At the HSE06 hybrid DFT level, a Si atom (bonded to 1 N at 1.78 Å and 3 C at 1.86 to 1.91 Å; 4.7 Å from the defect's centre; 2.2 Å into the 4H-SiC from the interface) at interstitial H (charge -1; 6.8 Å into the 4H-SiC from the interface) in a stack of (11$\bar{2}$0) 4H-SiC with a nitrided SiO$_2$ dielectric (remark: one small model of the interface) shows a ground-state intrinsic atomic orbital charge q$_{IAO}$ of Si of 1.16 e.